Simulation summary

formula & space group & system & method & remark & result \\
\hline
Sr3Bi2 & P-3m1 & (11-20) facet, d_slab = 14.1 Å & DFT-PBEsol & doubtful: the gap is so narrow that the bands may be crossed or inverted & calculated lowest direct band-gap energy E_dir 0.071 eV \\
Sc3Ru2Al & P4/mmm & - & optB88-vdW & doubtful: it includes the strain energy of another functional's geometry & E_form -0.65 eV atom⁻¹ \\
KHS & Cmcm & point defect Sb_S, 1 of 8 replaced & PET-OMat-S+D3(BJ) (machine-learned potential) & doubtful: it relaxed to a cell whose proportions differ from the given one's by over 8% & substitution energy 3.31 eV \\
V3Cr & P4/mmm & point defect Mn_Cr, 1 of 8 replaced & MACE-MPA-0 (machine-learned potential) & - & substitution energy -0.56 eV \\
LaN2 & Fm-3m & (110) surface, 8.1 Å film & DFT-r2SCAN & - & surface formation energy -2.14 J m⁻² \\
Ta4CoIr5Al6 & I-42m & - & SOGGA & doubtful: it includes the strain energy of another functional's geometry & E_form -0.42 eV atom⁻¹ \\
Ba2SiO2S2 & P21/m & - & DFT (LDA) & doubtful: it includes the strain energy of another functional's geometry & E_form -2.56 eV atom⁻¹ \\
HfTaW2C4 & P-1 & - & PET-OMAD-S (machine-learned potential) & - & volume 10.9 Å^3/atom \\